First-principles data

CaAu2Si (space group P21/c), (111) surface plane
functional: r2SCAN
remark: perhaps lowered by a distortion
surface energy: 0.8 J/m2

Na2UTiO6 (space group R3), (0001) surface plane
functional: r2SCAN
surface energy: 0.3 J/m2

Y3BiO7 (space group Cmcm), (110) surface plane
functional: r2SCAN
remark: may be polar
surface energy: 1.1 J/m2

Sc5GeS5 (space group C2/m), (010) surface
functional: r2SCAN
surface energy: 0.6 J/m2

Gd2Al3 (space group Fdd2), (331) surface
functional: r2SCAN
surface energy: 1.2 J/m2

AgCuCdSnSe4 (space group I-4), (110) surface
functional: r2SCAN+rVV10
surface energy: 0.6 J/m2

Pt6CuGa (space group Fm-3m), (111) surface plane
functional: r2SCAN
surface energy: 1.5 J/m2

BaGe3O4 (space group P-62c), (21-30) surface plane
functional: r2SCAN
surface energy: 0.4 J/m2

Sb2TeS2 (space group R3m), (01-18) surface plane
functional: r2SCAN+rVV10
surface energy: 0.3 J/m2

Ir2NbAl (space group I4/mmm), (112) surface plane
functional: r2SCAN
surface energy: 2.0 J/m2

PdAu3 (space group I4/mmm), (112) surface plane
functional: RPBE
surface energy: 0.7 J/m2

MgHgZn2Se4 (space group I-4), (103) surface plane
functional: r2SCAN+rVV10
surface energy: 0.6 J/m2

Mg3V2O8 (space group Cmce), (110) surface
functional: r2SCAN+rVV10
surface energy: 1.2 J/m2

ZrTi7O16 (space group P1), (10-1) surface plane
functional: r2SCAN
surface energy: 1.2 J/m2

CsCl-type YAu, (111) surface plane
functional: r2SCAN
surface energy: 1.2 J/m2

SnGe (space group F-43m), (210) surface
functional: r2SCAN+rVV10
surface energy: 1.0 J/m2

Hf2TiO6 (space group P21/c), (12-1) surface plane
functional: r2SCAN
surface energy: 1.4 J/m2

Ba8BiRh7F40 (space group P-1), (01-1) surface
functional: r2SCAN
remark: may be polar
surface energy: 0.6 J/m2

TiIrSi (space group Pnma), (100) surface
functional: r2SCAN
surface energy: 2.4 J/m2

MoTe16Se7O56 (space group Cm), (010) surface plane
functional: r2SCAN+rVV10
remark: perhaps lowered by a distortion
surface energy: 0.7 J/m2

Nb6AlSn (space group Pm-3), (321) surface plane
functional: r2SCAN
surface energy: 2.2 J/m2

Ta5Ga3 (space group I4/mcm), (321) surface
functional: r2SCAN
surface energy: 2.5 J/m2

Cr3GeN (space group P-421m), (110) surface plane
functional: PBEsol
surface energy: 2.0 J/m2

kesterite Ag2ZnSnTe4, (213) surface plane
functional: r2SCAN
remark: may be polar
surface energy: 0.4 J/m2

CdIn4P4S (space group R3m), (11-23) surface plane
functional: r2SCAN
remark: may be polar
surface energy: 0.8 J/m2

Hf3ZrN (space group P2/m), (101) surface plane
functional: r2SCAN+rVV10
surface energy: 2.2 J/m2

FeIrO4 (space group I41md), (310) surface plane
functional: r2SCAN
surface energy: 1.5 J/m2

Cu2BeSnTe4 (space group I-4), (100) surface plane
functional: r2SCAN+rVV10
surface energy: 0.6 J/m2

Sm2Pd5Cu5 (space group Pmmm), (011) surface plane
functional: r2SCAN
surface energy: 1.6 J/m2

CaNb31N32 (space group Pm-3m), (100) surface plane
functional: r2SCAN
surface energy: 1.1 J/m2

CuInAl4S8 (space group R3m), (01-12) surface plane
functional: r2SCAN
surface energy: 0.4 J/m2

Zr2O (space group Pbcn), (121) surface plane
functional: r2SCAN
surface energy: 1.7 J/m2